Relaxed structures from a DFT study of BH2 adsorbed on Mo(321) precovered with 7.2 Cl per nm²

They can include metastable forms and reference structures, such as a clean host or a free molecule. Learned potentials proposed many of the starting structures, and made any amorphous part.

A slab (BCl8H2Mo66), relaxed in rev-vdW-DF2 with the first 30 atoms held:
77
Lattice="9.9571 0 0 -1.9914 11.1768 0 0 0 22.5" pbc="T T F"
Mo 0 0 6
Mo 7.966 1.863 6
Mo 5.974 3.726 6
Mo 3.983 5.588 6
Mo 1.991 7.451 6
Mo 0 9.314 6
Mo 2.987 0.532 6.841
Mo 0.996 2.395 6.841
Mo 8.961 4.258 6.841
Mo 6.97 6.121 6.841
Mo 4.978 7.983 6.841
Mo 2.987 9.846 6.841
Mo 5.974 1.065 7.683
Mo 3.983 2.927 7.683
Mo 1.991 4.79 7.683
Mo 0 6.653 7.683
Mo 7.966 8.516 7.683
Mo 5.974 10.379 7.683
Mo 8.961 1.597 8.525
Mo 6.97 3.46 8.525
Mo 4.978 5.322 8.525
Mo 2.987 7.185 8.525
Mo 0.996 9.048 8.525
Mo -0.996 10.911 8.525
Mo 3.983 0.266 9.366
Mo 1.991 2.129 9.366
Mo 0 3.992 9.366
Mo 7.966 5.854 9.366
Mo 5.974 7.717 9.366
Mo 3.983 9.58 9.366
Mo 6.993 0.797 10.206
Mo 4.998 2.649 10.211
Mo 3.002 4.528 10.173
Mo 1.004 6.401 10.227
Mo -0.987 8.27 10.221
Mo 6.995 10.127 10.221
Mo 6.019 5.044 11.021
Mo 0.035 1.314 11.061
Mo 8.023 3.182 11.061
Mo 4.012 6.904 11.057
Mo 2.019 8.78 11.086
Mo 0.034 10.617 11.118
Mo -0.974 5.626 11.847
Mo 3.026 1.85 11.871
Mo 1.021 3.712 11.907
Mo 6.976 7.457 11.887
Mo 5.011 9.307 11.856
Mo 2.996 11.152 11.948
Mo 6.021 2.368 12.714
Mo 3.986 4.245 12.696
Mo 1.997 6.033 12.701
Mo 7.993 0.478 12.781
Mo 0.02 7.9 12.816
Mo 7.987 9.77 12.832
Mo 0.986 1.079 13.511
Mo 9.01 3.105 13.498
Mo 6.972 4.786 13.479
Mo 4.969 6.609 13.473
Mo 2.977 8.456 13.586
Mo 1.002 10.476 13.555
Mo 2.075 3.474 14.267
Mo 7.988 7.12 14.294
Mo 5.736 9.009 14.268
Mo 4.033 10.852 14.292
Mo 4.104 1.817 14.373
Mo -0.057 5.293 14.426
B 5.312 3.745 14.556
Cl 8.901 1.303 15.112
Cl 1.034 8.556 15.122
H 6.288 4.28 15.21
H 4.651 3.263 15.546
Cl 7.799 9.338 15.516
Cl 2.25 0.548 15.663
Cl 4.275 7.493 15.71
Cl 5.47 0.72 16.342
Cl 1.574 4.683 16.261
Cl 8.642 6.11 16.42

A slab (BCl8H2Mo66), relaxed in rev-vdW-DF2 with the first 30 atoms held:
77
Lattice="9.9571 0 0 -1.9914 11.1768 0 0 0 22.5" pbc="T T F"
Mo 0 0 6
Mo 7.966 1.863 6
Mo 5.974 3.726 6
Mo 3.983 5.588 6
Mo 1.991 7.451 6
Mo 0 9.314 6
Mo 2.987 0.532 6.841
Mo 0.996 2.395 6.841
Mo 8.961 4.258 6.841
Mo 6.97 6.121 6.841
Mo 4.978 7.983 6.841
Mo 2.987 9.846 6.841
Mo 5.974 1.065 7.683
Mo 3.983 2.927 7.683
Mo 1.991 4.79 7.683
Mo 0 6.653 7.683
Mo 7.966 8.516 7.683
Mo 5.974 10.379 7.683
Mo 8.961 1.597 8.525
Mo 6.97 3.46 8.525
Mo 4.978 5.322 8.525
Mo 2.987 7.185 8.525
Mo 0.996 9.048 8.525
Mo -0.996 10.911 8.525
Mo 3.983 0.266 9.366
Mo 1.991 2.129 9.366
Mo 0 3.992 9.366
Mo 7.966 5.854 9.366
Mo 5.974 7.717 9.366
Mo 3.983 9.58 9.366
Mo 6.982 0.823 10.225
Mo 4.991 2.673 10.237
Mo 3.007 4.51 10.22
Mo 1.018 6.393 10.193
Mo -0.989 8.267 10.189
Mo 6.981 10.11 10.2
Mo 2.021 8.77 11.039
Mo 0.046 1.312 11.06
Mo 7.992 3.188 11.079
Mo 6.014 5.017 11.102
Mo 4.03 6.907 11.05
Mo 0.031 10.632 11.07
Mo -0.96 5.566 11.85
Mo 5.012 9.348 11.848
Mo 1.03 3.747 11.865
Mo 7.006 7.454 11.887
Mo 2.988 11.159 11.864
Mo 3.005 1.85 11.953
Mo 7.978 0.469 12.702
Mo 2.025 6.05 12.729
Mo 0.015 7.937 12.681
Mo 5.961 2.257 12.83
Mo 3.984 4.203 12.841
Mo 7.962 9.801 12.795
Mo 8.956 2.903 13.445
Mo 5.01 6.807 13.43
Mo 0.972 1.222 13.505
Mo 2.967 8.479 13.48
Mo 6.998 4.861 13.602
Mo 0.956 10.333 13.625
Mo 0.053 5.459 14.31
Mo 7.98 7.104 14.256
Mo 3.909 10.8 14.298
Mo 3.93 1.534 14.352
Mo 5.955 9.051 14.379
Mo 1.886 3.392 14.452
B 1.287 7.423 14.554
Cl 7.163 2.908 15.14
Cl 4.91 5.108 15.109
Cl -1.122 10.569 15.098
H 2.283 7.948 15.196
H 0.684 6.866 15.533
Cl 2.062 10.787 15.998
Cl 5.428 10.641 16.205
Cl 7.08 7.861 16.334
Cl 3.278 2.717 16.367
Cl 0.462 4.192 16.354

A slab (BCl8H2Mo66), relaxed in rev-vdW-DF2 with the first 30 atoms held:
77
Lattice="9.9571 0 0 -1.9914 11.1768 0 0 0 22.5" pbc="T T F"
Mo 0 0 6
Mo 7.966 1.863 6
Mo 5.974 3.726 6
Mo 3.983 5.588 6
Mo 1.991 7.451 6
Mo 0 9.314 6
Mo 2.987 0.532 6.841
Mo 0.996 2.395 6.841
Mo 8.961 4.258 6.841
Mo 6.97 6.121 6.841
Mo 4.978 7.983 6.841
Mo 2.987 9.846 6.841
Mo 5.974 1.065 7.683
Mo 3.983 2.927 7.683
Mo 1.991 4.79 7.683
Mo 0 6.653 7.683
Mo 7.966 8.516 7.683
Mo 5.974 10.379 7.683
Mo 8.961 1.597 8.525
Mo 6.97 3.46 8.525
Mo 4.978 5.322 8.525
Mo 2.987 7.185 8.525
Mo 0.996 9.048 8.525
Mo -0.996 10.911 8.525
Mo 3.983 0.266 9.366
Mo 1.991 2.129 9.366
Mo 0 3.992 9.366
Mo 7.966 5.854 9.366
Mo 5.974 7.717 9.366
Mo 3.983 9.58 9.366
Mo 6.976 0.814 10.223
Mo 5.003 2.676 10.22
Mo 3.013 4.523 10.205
Mo 1.015 6.38 10.209
Mo -0.981 8.25 10.178
Mo 6.979 10.124 10.229
Mo 2.034 8.765 11.028
Mo 0.032 1.321 11.069
Mo 7.994 3.171 11.089
Mo 6.016 5.029 11.077
Mo 4.041 6.908 11.068
Mo 0.03 10.627 11.066
Mo 4.985 0.002 11.889
Mo 3.025 1.849 11.862
Mo 1.022 3.701 11.913
Mo -0.96 5.589 11.87
Mo 6.995 7.426 11.926
Mo 5 9.35 11.854
Mo 2.038 6.075 12.708
Mo -0.007 7.959 12.721
Mo 7.968 9.767 12.701
Mo 7.994 0.464 12.812
Mo 6.013 2.329 12.831
Mo 4.01 4.204 12.779
Mo 8.987 3.031 13.458
Mo 5.018 6.828 13.508
Mo 2.987 8.503 13.49
Mo 0.981 10.328 13.483
Mo 0.977 0.994 13.588
Mo 7.02 4.767 13.566
Mo 3.749 1.557 14.261
Mo 2.005 3.402 14.277
Mo 8.008 7.205 14.299
Mo 4.012 10.853 14.291
Mo 0.104 5.466 14.361
Mo 5.927 9.033 14.423
B 1.333 7.442 14.562
Cl 8.999 1.254 15.15
Cl 4.854 5.007 15.093
H 2.297 8.006 15.216
Cl 5.829 1.926 15.476
H 0.752 6.886 15.551
Cl 2.266 0.076 15.704
Cl 8.021 5.251 15.934
Cl 7.647 8.672 16.191
Cl 1.346 4.308 16.363
Cl 4.662 9.852 16.419

A slab (Cl8Mo66), relaxed in rev-vdW-DF2 with the first 30 atoms held:
74
Lattice="9.9571 0 0 -1.9914 11.1768 0 0 0 22.5" pbc="T T F"
Mo 0 0 6
Mo 7.966 1.863 6
Mo 5.974 3.726 6
Mo 3.983 5.588 6
Mo 1.991 7.451 6
Mo 0 9.314 6
Mo 2.987 0.532 6.841
Mo 0.996 2.395 6.841
Mo 8.961 4.258 6.841
Mo 6.97 6.121 6.841
Mo 4.978 7.983 6.841
Mo 2.987 9.846 6.841
Mo 5.974 1.065 7.683
Mo 3.983 2.927 7.683
Mo 1.991 4.79 7.683
Mo 0 6.653 7.683
Mo 7.966 8.516 7.683
Mo 5.974 10.379 7.683
Mo 8.961 1.597 8.525
Mo 6.97 3.46 8.525
Mo 4.978 5.322 8.525
Mo 2.987 7.185 8.525
Mo 0.996 9.048 8.525
Mo -0.996 10.911 8.525
Mo 3.983 0.266 9.366
Mo 1.991 2.129 9.366
Mo 0 3.992 9.366
Mo 7.966 5.854 9.366
Mo 5.974 7.717 9.366
Mo 3.983 9.58 9.366
Mo 6.998 0.795 10.201
Mo 5.002 2.65 10.211
Mo 3.008 4.535 10.191
Mo 1.006 6.399 10.22
Mo -0.985 8.268 10.226
Mo 7 10.128 10.221
Mo 6.023 5.047 11.042
Mo 0.037 1.31 11.064
Mo 8.022 3.166 11.053
Mo 4.009 6.904 11.059
Mo 2.014 8.778 11.088
Mo 0.035 10.615 11.122
Mo 3.022 1.862 11.827
Mo 1.022 3.703 11.911
Mo -0.987 5.616 11.858
Mo 6.972 7.471 11.88
Mo 5.009 9.316 11.862
Mo 3.007 11.159 11.936
Mo 6.013 2.411 12.693
Mo 4.006 4.214 12.743
Mo 2.009 6.019 12.708
Mo 7.984 0.479 12.769
Mo 0.036 7.875 12.805
Mo 7.993 9.765 12.838
Mo 4.99 6.598 13.446
Mo 0.987 1.082 13.528
Mo 8.975 3.113 13.5
Mo 6.988 4.805 13.457
Mo 2.976 8.474 13.586
Mo 1.019 10.493 13.582
Mo 4.033 1.677 14.271
Mo 2.106 3.431 14.263
Mo 7.977 7.093 14.277
Mo 5.714 9.027 14.265
Mo 4.034 10.903 14.292
Mo -0.059 5.276 14.434
Cl 8.925 1.296 15.102
Cl 1.028 8.551 15.117
Cl 7.801 9.31 15.493
Cl 2.217 0.546 15.727
Cl 4.268 7.487 15.672
Cl 5.523 1.076 16.23
Cl 1.55 4.628 16.257
Cl 8.566 6.027 16.403
